Within WC, tetragonal TiMnCo4Sn2 (space group P4/mmm, #123) (1/1 superlattice) is found to have a magnetic moment per atom of 0.86 μB per atom. tetragonal MnCo3Ga4 (space group P4/mmm, #123) was studied in DFT (PBEsol) (remark: doubtful: a reported test of magnetic order or of stability may not show what is said of it), where its magnetic moment per atom equals 0.30 μB per atom. Within WC, tetragonal Ti4Fe2IrRh (space group P4/mmm, #123) (1/1 superlattice) is found to have a magnetic moment per atom of 0.17 μB per atom. Within SOGGA, tetragonal Gd2SbO2 (space group I4/mmm, #139) is found to have a magnetic moment per atom of 2.79 μB per atom.